formula	space group	functional	result
tetragonal barium lead strontium oxide (BaPb₂SrO₄)	P4/mmm, No. 123	DFT (LDA)	Voigt–Reuss–Hill shear modulus 50.58 GPa; E_VRH 130.6 GPa; Poisson's ratio (Voigt–Reuss–Hill average) 0.291; polycrystalline P-wave velocity 4.544 km s⁻¹; shear sound speed (polycrystalline) 2.467 km s⁻¹; Debye temperature derived from elastic moduli 315.2 K
tetragonal strontium gold platinum silicide (SrAuPtSi₂)	I4̄m2, No. 119	PET-OMAD-S (machine-learned potential)	Voigt–Reuss–Hill shear modulus 46.92 GPa; E_VRH 122.3 GPa; C11 174.7 GPa; C12 50.13 GPa; C13 80.82 GPa; C33 165.3 GPa
rhombohedral In₂Ga₃AsBi₄	R3m, No. 160	DFT-PBEsol	Voigt–Reuss–Hill shear modulus 17.71 GPa; E_VRH 46.62 GPa; C11 68.17 GPa; C12 32.84 GPa; C13 25.96 GPa; C33 73.80 GPa
orthorhombic CsNO₂	Amm2, No. 38	DFT-PBEsol	Voigt–Reuss–Hill shear modulus 6.65 GPa; E_VRH 17.66 GPa; Poisson's ratio (Voigt–Reuss–Hill average) 0.328; polycrystalline P-wave velocity 2.643 km s⁻¹; shear sound speed (polycrystalline) 1.336 km s⁻¹
tetragonal ZnCN₂	I4̄m2, No. 119	PET-OMat-S (machine-learned potential)	Voigt–Reuss–Hill shear modulus 20.52 GPa; E_VRH 56.79 GPa; C11 118.6 GPa; C12 19.68 GPa; C13 76.86 GPa; C33 263.4 GPa
cubic Mg-Sc-Ni compound MgScNi₄	F4̄3m, No. 216	MACE-MPA-0 (machine-learned potential)	Voigt–Reuss–Hill shear modulus 62.39 GPa; E_VRH 161.4 GPa; C11 197.1 GPa; C12 97.08 GPa; C44 72.35 GPa; Poisson's ratio (Voigt–Reuss–Hill average) 0.294
Cu2MnZrTe4	Fmm2	SevenNet-0 (machine-learned potential)	Voigt–Reuss–Hill shear modulus 11.01 GPa; E_VRH 30.63 GPa; highest zone-center phonon frequency of the computed cell 194.9 cm-1; Poisson's ratio (Voigt–Reuss–Hill average) 0.391; polycrystalline P-wave velocity 3.364 km s⁻¹; shear sound speed (polycrystalline) 1.422 km s⁻¹
orthorhombic aluminum tantalum oxide (AlTaO₄)	Cmmm, No. 65	DFT-PBEsol	Voigt–Reuss–Hill shear modulus 124.1 GPa; E_VRH 315.1 GPa; Poisson's ratio (Voigt–Reuss–Hill average) 0.269; polycrystalline P-wave velocity 7.356 km s⁻¹; shear sound speed (polycrystalline) 4.132 km s⁻¹